[DFT (r2SCAN)] CoPt2Ti (#139): μ_Ti = -0.23 Bohr magnetons, μ_Co = 1.95 Bohr magnetons, μ_Pt = 0.13 Bohr magnetons
[DFT (r2SCAN)] Au5Ga (P21/m): number of 5d electrons per gold atom in filled states = 9.7, barycentre of the filled part of the Au 5d band referenced to the Fermi energy = -4.58 eV, number of 4s electrons per gallium atom in filled states = 1.5, barycentre of the filled part of the Ga 4s band referenced to the Fermi energy = -6.61 eV, number of 4p electrons per gallium atom in filled states = 2.4, barycentre of the filled part of the Ga 4p band referenced to the Fermi energy = -4.39 eV